First-principles data

Calculations on intermetallic Al₃Cu₄ in I4/mmm, no. 139 (under uniaxial strain of -1% in the [001] direction) with DFT-r2SCAN yield a density of states within about 0.2 eV of the Fermi level of 0.182 states/eV per atom and an energy relative to the unstrained cell of 0.545 meV/atom.